{"formula": "Mg2ZnCu3 intermetallic", "sg": "R-3m", "xc": "LDA", "formation enthalpy [eV per atom]": -0.18}
{"formula": "GaAl2InSc2N6", "sg": "Pm", "xc": "SevenNet-l3i5 (machine-learned potential)", "formation enthalpy [eV per atom]": -0.93}
{"formula": "MgScPdSn intermetallic", "sg": "F-43m", "xc": "AM05", "formation enthalpy [eV per atom]": -0.61}
{"formula": "ZnLi2GeTe4", "sg": "I-4", "xc": "PBEsol", "formation enthalpy [eV per atom]": -0.47}